Computed values

We ran MACE-MPA-0 (machine-learned potential) on Hg3Sn2Se2Te3 (R3m) (remark: without LO-TO splitting) and found that its maximum zone-center phonon frequency (no LO-TO splitting) is 128 1/cm.

We ran DFT-PBEsol on NbCo2 (Immm) and found that its net spin moment is 0.5 μB per atom.

We ran DFT-r2SCAN on Al2PSb (R3m) (remark: without LO-TO splitting) and found that its maximum zone-center phonon frequency (no LO-TO splitting) is 436 1/cm.

We ran DFT-HSE06 on CsKAgSb (P21/m) (-3.6% biaxial strain in the (001) plane) and found that its computed E_g is 1.5 eV.

We ran DFT-PBEsol on HfTiMnRh (P4mm) and found that its density of states within about 0.2 eV of the Fermi energy is 0.265 states/eV per atom, its Fermi velocity averaged over the Fermi surface is 3.790 10⁵ m/s, its VRH shear modulus G is 80.08 GPa, its VRH-averaged elastic modulus E is 211.8 GPa, its elastic stiffness constant C11 is 349.1 GPa and its elastic stiffness constant C12 is 108.4 GPa.

When Ga2AlAs3 (F222) is calculated with DFT-HSE06, the computed E_g is 0.0 eV.

We ran DFT-r2SCAN on InGa4Sb5 (I-4) and found that its volume is 30 Å³/atom.

When V4FeW3 (Im-3m) (+5.4% shear, axes [110] and [001]) is calculated with DFT-r2SCAN, the density of states within about 0.2 eV of the Fermi energy is 0.475 states/eV per atom, the E_strained − E_unstrained is 10.22 meV/atom and the σ_shear is 4.720 GPa.

We ran DFT-HSE06 on FeBiO4 (Cmmm) and found that its volume is 12 Å³/atom.

We ran DFT-HSE06 on Sr6STeSe4 (C2/m) (at the lattice parameters of Ba6STeSe4) and found that its computed E_g is 3.0 eV.

We ran PBEsol+DMFT on CrIrTe (Cmcm) and found that its largest persistent d-electron local moment in the paramagnet is 0.247 Bohr magnetons, its maximum short-time (τ = 0) d-shell moment is 2.005 Bohr magnetons and its quasiparticle mass enhancement factor m*/m_b is 1.246.

When CuAuV2O6 (R3) is calculated with r2SCAN+rVV10 (remark: doubtful: it relaxed to a cell whose proportions differ from the given one's by over 8%), the hole eff. mass (directional harmonic avg.) is 2.533 m_e and the mixing energy relative to CuVO3 and AuVO3 in the R-3 structure is 42.41 meV/atom.

Experiment gives MoTe2 (P63/mmc) a band gap of 1.0 eV (indirect, bulk). We ran DFT-HSE06 on MoTe2 (P-6m2) and found that its computed E_g is 1.4 eV.

When LaInGe (P3m1) is calculated with DFT-HSE06 (remark: doubtful: it includes the strain energy of another functional's geometry), the ΔH_f is -0.7 eV per atom.

We ran DFT-r2SCAN on Ti4NbV3Si4 (I-42m) (remark: without LO-TO splitting) and found that its maximum zone-center phonon frequency (no LO-TO splitting) is 409 1/cm.

We ran DFT-PBEsol on HfTi2GaB (P4/mmm) and found that its min. optical phonon freq. at Γ (imag. as negative) is 106.7 1/cm.